First-principles data

GGA-PBEsol run on PtAu in Cmme, 4 + 4 superlattice finished: average distance between Pt and its 10 nearest neighbours = 2.756 Å
GGA-PBEsol run on IrPtNi2GeSi3 in Pm, 2 + 2 superlattice finished: average distance between Pt and its 10 nearest neighbours = 2.630 Å, average distance between Ir and its 10 nearest neighbours = 2.604 Å